At the DFT-LDA level, a superlattice of alternating (110) layers of perovskite SrTiO3 and SrHfO3 ((m, n) = (1, 1) cation planes, stress σ = 0, SG P21, apc ≤ bpc) (remark: the same calculation in PBEsol on the r2SCAN+rVV10 structure missed its lab check) shows an optical permittivity along a of 5.10, an optical permittivity along b of 5.13 and an optical permittivity along c of 4.84.
According to GGA-PBEsol, the 8-formula-unit CaTiO3 perovskite supercell with 6 Hf substituted for Ti (SQS, no configurational averaging, zero stress, space group: P1, pseudocubic axes: a ≤ b ≤ c) (remark: the same calculation in PBEsol on the r2SCAN+rVV10 structure missed its lab check) has an optical permittivity along a of 4.73, an optical permittivity along b of 4.79 and an optical permittivity along c of 4.68.
At the DFT-LDA level, a coherent rutile TiO2/SnO2 multilayer with periodic (001) stacking (2/1 cation-plane sequence, zero-stress P21/c structure, ideal rutile axis convention, a ≤ b) (remark: the same calculation in PBEsol on the r2SCAN+rVV10 structure missed its lab check; the rutile cell can't hold a distortion that may lower it; its symmetry isn't settled) shows an optical permittivity along a of 6.26, an optical permittivity along b of 6.26 and an optical permittivity along c of 7.04.
According to GGA-PBEsol, perovskite SrTiO3 with 1 Bi for Sr and 1 Na for Sr in 4 formula units (lowest arrangement found, stress-free, space group Pm, pseudocubic axes a ≤ b ≤ c) (remark: the same calculation in PBEsol on the r2SCAN+rVV10 structure missed its lab check) has an optical permittivity along a of 6.16, an optical permittivity along b of 6.20 and an optical permittivity along c of 5.81.